Simulation summary

N2H4* dissociation to 2 NH2* on the Mo(110) surface covered with 1.7 (CH3)3CN per nm² (cell cross-section 1.75 nm^2) was studied in optB88-vdW//rev-vdW-DF2 (remark: the same calculation in rev-vdW-DF2 missed its lab check on clean surfaces' barriers; the clean surface's cell may differ in width), where its energy of the transition state less that on the clean surface, both relative to the gas equals 0.03 eV.
Within r2SCAN+rVV10//rev-vdW-DF2, the reaction Ru(tmm)(CO)3* + O* → Ru(CH2C(CH)CH2)(CO)3* + OH* on Ru(0001) precovered with 10.1 O per nm² (1.59 nm² cell, tmm: trimethylenemethane) (remark: the same calculation in rev-vdW-DF2 missed its lab check on clean surfaces' barriers; the clean surface's cell may differ in width) is found to have an energy of the transition state less that on the clean surface, both relative to the gas of 2.81 eV.
Within RPBE//rev-vdW-DF2, the reaction Rh(acac)(CO)2* → Rh(CH3C(O)CHC(CH2)O)(CO)2* + H* on Rh(111) precovered with 10.2 Si per nm² (1.57 nm² cell, acac: acetylacetonate) (remark: it binds differently on the clean surface) is found to have an energy of the transition state less that on the clean surface, both relative to the gas of -0.18 eV.
Within r2SCAN+rVV10//rev-vdW-DF2, the reaction Ir(EtCp)(cod)* → Ir(cyclo[C(CHCH3)CHCHCHCH])(cod)* + H* on Ir(111) precovered with 3.7 NH per nm² (1.61 nm² cell, cod: 1,5-cyclooctadiene) (remark: the same calculation in rev-vdW-DF2 missed its lab check on clean surfaces' barriers; the search may have missed a lower arrangement of the layer; it binds differently on the clean surface) is found to have an energy of the transition state less that on the clean surface, both relative to the gas of 0.67 eV.
the reaction Al(C2H5)3* → Al(C2H5)2* + C2H5* on Al/Ni-terminated NiAl(110) precovered with 6.4 Cl per nm² (cell cross-section 0.94 nm^2) was studied in r2SCAN+rVV10//rev-vdW-DF2 (remark: the same calculation in rev-vdW-DF2 missed its lab check on clean surfaces' barriers; the layer rearranges into a higher form than its reference, and a lower one may exist; the search may have missed a lower arrangement of the layer; it binds differently on the clean surface), where its energy of the transition state less that on the clean surface, both relative to the gas equals 0.38 eV.
the reaction AlH3(N(CH3)3)* → AlH2(N(CH3)3)* + H* on Al-terminated RuAl(100) precovered with 2.5 acac per nm² (1.61 nm² cell, acac: acetylacetonate) was studied in RPBE//rev-vdW-DF2 (remark: the clean surface's cell may differ in width), where its energy of the transition state less that on the clean surface, both relative to the gas equals 1.62 eV.
Within optB88-vdW//rev-vdW-DF2, the reaction MoH2Cp2* → MoH2(cyclo[CCHCHCHCH])(Cp)* + H* on Si-terminated tetragonal MoSi2(112) precovered with 15.7 Si per nm² (1.65 nm² cell) (remark: the same calculation in rev-vdW-DF2 missed its lab check on clean surfaces' barriers; the barrier may be far too high, as the path may not begin at the reactant's lowest pose; the surface itself rearranges; the layer rearranges into a lower form than its reference; the search may have missed a lower arrangement of the layer; the layer is metastable; the clean surface's value is doubtful; it binds differently on the clean surface) is found to have an energy of the transition state less that on the clean surface, both relative to the gas of 0.28 eV.
Within RPBE//rev-vdW-DF2, the reaction AlH3(N(CH3)3)* → AlH2(N(CH3)3)* + H* on Al-terminated θ-CuAl2(001) precovered with 2.2 acac per nm² (1.83 nm² cell, acac: acetylacetonate) (remark: the layer has a lower arrangement that the search missed; the barrier may be too high, as the path starts above the reactants' lowest state; the layer rearranges into a higher form than its reference, and a lower one may exist; the clean surface's cell may differ in width) is found to have an energy of the transition state less that on the clean surface, both relative to the gas of 1.51 eV.
SiH4* → SiH3* + H* on Si-terminated C54-TiSi2(111) with 17.6 Ti/nm² preadsorbed (cell cross-section 1.36 nm^2) was studied in rev-vdW-DF2 (remark: this method missed its lab check on clean surfaces' barriers; the program warned about an electronic state; the saddle is mainly another motion than the bond's breaking; the clean surface's value is doubtful; it binds differently on the clean surface), where its energy of the transition state less that on the clean surface, both relative to the gas equals -0.12 eV.